1. seventh transition state in the aqueous cleavage of the Si-N bond of Si(NH2)3-N(CH3)SiH3 (a cluster model of SiCN) by HF with H3O⁺, 3 further explicit waters, etchant at 1 mol/L, its parts already together, associative path; at this point: Si-N breaks: B3LYP-D4/C-PCM distance between the central Si and the leaving N 2.758 Å, absolute value of the imaginary frequency 80 cm⁻¹
2. transition state 2 of the aqueous SiF3-NHSiH3 + H3PO4 reaction (Si-N cleavage, silicon nitride cluster model), 1 further explicit water, etchant at 1 mol/L, associative path; at this point: H transfer: B3LYP-D4/C-PCM distance between the central Si and the leaving N 1.778 Å, absolute value of the imaginary frequency 729 cm⁻¹
3. second intermediate in the aqueous cleavage of the Si-N bond of Si(NHSiH3)2(NH2)-NHSiH3 (a cluster model of silicon nitride) by HO2⁻ (keeping its O-O bond), 3 further explicit waters, etchant at 1 mol/L, associative path; at this point: adduct: B3LYP-D4/C-PCM distance between the central Si and the leaving N 2.172 Å, internuclear separation R(Si–O) of the new bond 1.708 Å, bond angle between the newly attached and departing groups 85 deg
4. TS3 for Si–N cleavage in SiF3-NHSiH3 (Si3N4 cluster model) by HF2⁻ in water, 1 further explicit water, etchant at 1 mol/L, associative path; at this point: Si-N breaks: B3LYP-D4/C-PCM distance between the central Si and the leaving N 3.301 Å, absolute value of the imaginary frequency 68 cm⁻¹
5. intermediate of the gas-phase ligand exchange Nb((CH3)3CN)(N(CH3)2)3 + SiH2I2 → Nb((CH3)3CN)(N(CH3)2)2I + SiH2IN(CH3)2, spin multiplicity 1, containing both the breaking and the forming bonds: ωB97X-D3(BJ) silicon–nitrogen distance for the bond that the reaction forms 1.94 Å, Si-N MBO (bond formed on reaction) 0.65
6. initial intermediate in the scission of the Si-N bond of Si(NHSiH3)3-NH2, a molecular model of silicon nitride, by NH3(aq), 3 further explicit waters, etchant at 1 mol/L, associative path; at this point: adduct: B3LYP-D4/C-PCM distance between the central Si and the leaving N 1.784 Å, internuclear separation R(Si–O) of the new bond 1.880 Å, bond angle between the newly attached and departing groups 89 deg
7. transition state of the gas-phase protolysis Si(CH3)3(N(CH3)2) + CH3CH2OH → Si(CH3)3(OCH2CH3) + HN(CH3)2, singlet reaction channel: ωB97X-D3(BJ) Si-N distance (breaking bond) 1.88 Å, MBO of the breaking Si–N bond 0.77, H-O distance (breaking bond) 1.37 Å, MBO of the breaking H–O bond 0.33, bond-forming Si···O distance 2.27 Å, Mayer bond order (MBO) of the Si–O bond being formed 0.38
8. third intermediate in the aqueous cleavage of the Si-N bond of Si(NH2)3-NH2 (a cluster model of silicon nitride) by F⁻, 4 further explicit waters, etchant at 1 mol/L, associative path; at this point: adduct: B3LYP-D4/C-PCM distance between the central Si and the leaving N 2.001 Å, internuclear separation R(Si–F) of the new bond 1.731 Å, bond angle between the newly attached and departing groups 180 deg
9. first intermediate along the reaction coordinate for breaking the Si-N bond of Si(NH2)(OH)2-NHSiH3 (a cluster representing silicon nitride) with H2F3⁻ in aqueous medium, 3 further explicit waters, etchant at 1 mol/L, associative path; at this point: adduct: B3LYP-D4/C-PCM distance between the central Si and the leaving N 1.728 Å, internuclear separation R(Si–F) of the new bond 1.711 Å, bond angle between the newly attached and departing groups 91 deg
10. third transition state in the aqueous cleavage of the Si-N bond of Si(NH2)2(OH)-N(SiH3)2 (a cluster model of silicon nitride) by H3PO4 with H3O⁺, 3 further explicit waters, etchant at 1 mol/L, its parts already together, associative path; at this point: Si-O forms and H transfer: B3LYP-D4/C-PCM distance between the central Si and the leaving N 1.803 Å, absolute value of the imaginary frequency 645 cm⁻¹, d(Si–O) of the forming bond 1.936 Å, angle between the incoming and leaving groups at the reaction center 176 deg
11. first transition state of the Si-N bond-breaking wet-etch reaction of Si(OH)3-NH2 (SiN_x cluster model) with aqueous OH⁻, 6 further explicit waters, etchant at 1 mol/L, associative path; at this point: Si-O forms and 2 H transfers: B3LYP-D4/C-PCM distance between the central Si and the leaving N 1.920 Å, absolute value of the imaginary frequency 175 cm⁻¹, d(Si–O) of the forming bond 2.229 Å, angle between the incoming and leaving groups at the reaction center 172 deg
12. third transition state of the Si-N bond rupture mechanism in the wet etching of SiCN by aqueous HF2⁻ (cluster model SiF3-N(CH3)2), 3 further explicit waters, etchant at 1 mol/L, associative path; at this point: Si-F forms: B3LYP-D4/C-PCM distance between the central Si and the leaving N 1.939 Å, absolute value of the imaginary frequency 66 cm⁻¹, d(Si–F) of the forming bond 2.890 Å, angle between the incoming and leaving groups at the reaction center 68 deg